monoclinic ZrO2 (space group P2_1/c), Mg_Zr–V_O, charge +1, spin 1/2, on the O site with 3 Zr at a mean 2.09 Å, about C1 symmetry, nucleus: Zr with 7 O at 2.09 to 2.34 Å, 3.9 Å from the atom with the most spin
functional: PBEsol on HSE06 geometries
remark: this charge is never the stable one; the isotropic part lacks core polarization
b(⁹¹Zr) (axial hf coupling, A∥ = a + 2b): 0.15 MHz